Calculated properties

HSE06 run on monoclinic calcium pyroniobate (Ca2Nb2O7) (C2/m), -2% biaxial strain in the (001) plane finished: calculated band gap = 5.69 eV [lab value: unstrained Ca2Nb2O7 (phase not stated): band gap 4.3 eV (powder)]
r2SCAN run on Mn2CoMg (F-43m) (remark: not the ground state) finished: energy of formation = 0.15 eV per atom